| Formula | Space group | Theory | Result |
|---|---|---|---|
| La2RuGa12 | P4/nbm, no. 125 | r2SCAN | resistivity times mean free path along worst axis 101 ×10⁻¹⁶ Ω m² |
| Ag2P7 | C2/m, no. 12 | r2SCAN | distance to the next valence band 0.07 eV |